DFT results

DD-PBE0 on HSE06 geometries run on alpha-alumina, Mg_Al, charge +1, spin 1, about C1 symmetry, nucleus: Al with 6 O at 1.83 to 1.99 Å, 6.31 Å from the atom with the most spin (remark: the isotropic part lacks core polarization) finished: isotropic ²⁷Al hyperfine coupling a = -12.3 MHz, axial ²⁷Al hyperfine coupling b (A∥ = a + 2b) = 0.48 MHz
PBEsol on HSE06 geometries run on wurtzite aluminum nitride in P6_3mc, C_i, charge 0, spin 1, about Cs symmetry, nucleus: Al with 4 N at 1.81 to 1.87 Å, 2.81 Å from the atom with the most spin (remark: the ground state is unsure; the isotropic part lacks core polarization) finished: isotropic ²⁷Al hyperfine coupling a = 44.2 MHz, axial ²⁷Al hyperfine coupling b (A∥ = a + 2b) = 3.89 MHz